Calculated properties

Q: What does DFT (r2SCAN) give for the (010) AlMnB surface (C2/m) (8.7 Å film)?
A: The density of states within about 0.2 eV of the Fermi level is 0.307 states/eV per atom, the spin polarisation near the Fermi level is -32.82 % and the largest spin moment on one atom is 2.863 μB.

Task: estimate the hybrid DFT (HSE06) result for BiScMg₂O₆ (R3).
Answer: calculated widest gap near the Fermi level 3.558 eV and calculated gap between filled and empty levels 3.558 eV